{"compound": "near-interface O vacancy in HfO2/SiO2/strained Si0.5Ge0.5(001) (in-plane lattice constant of Si)", "system": "2.2 Å into the amorphous SiO2 from interface 1, the upper (001) face of Si0.5Ge0.5 against SiO2, at a site bonded to 2 Si", "method": "HISS", "remark": "one site in one model; shallow levels aren't counted", "sole stable charge state within the Si0.5Ge0.5 band gap [e]": 0.00}
{"compound": "an O vacancy near the interface of SiO2 on Si0.5Ge0.5(001) strained to Si", "system": "0.3 Å into the Si0.5Ge0.5 from interface 1", "method": "r2SCAN", "remark": "one site in one model; shallow levels aren't counted", "sole stable charge state within the Si0.5Ge0.5 band gap [e]": 0.00}